First-principles data

F6NaRb2Tl (Fm-3m, cubic), neutral vacant Tl site, relative to the pure elements, supercell of 40 atoms; MACE-MPA-0 (machine-learned potential) (remark: doubtful: the cell's symmetry or starting geometry may have kept it from a lower structure); defect formation energy 9.2 eV
InN2SbTi4 (P-6m2, hexagonal), neutral vacant In site, relative to the pure elements, supercell of 32 atoms; PET-OMAD-S (machine-learned potential); defect formation energy 2.1 eV
CoInNi2Sb (P-6m2, hexagonal); r2SCAN+rVV10; formation energy per atom 0.0 eV per atom
AuBr7Cs2 (I4/mmm, tetragonal); r2SCAN (remark: doubtful); hole effective mass (harmonic mean over directions) 0.703 m_e
L12 NbRu3, Ag-for-Nb substitution, substituted fraction x = 1/8; r2SCAN-L; density of electronic states g(E) within roughly 0.4 eV on either side of the Fermi level 1.148 states/eV per atom
BaPdZn2 (R3m, rhombohedral); r2SCAN; density of electronic states g(E) within roughly 0.2 eV on either side of the Fermi level 0.556 states/eV per atom; average Fermi velocity 5.421 10⁵ m/s
MgPb2S3 (Immm, orthorhombic), neutral S antisite on the Pb site, calculated in a cell of 30 atoms; r2SCAN; average outward breathing displacement of the defect's nearest neighbours -0.051 Å; maximum displacement of a host atom from its unrelaxed position 0.568 Å
LaAuInGa2 (Imm2), (100) surface, 8.7 Å film; LDA; density of electronic states g(E) within roughly 0.2 eV on either side of the Fermi level 0.654 states/eV per atom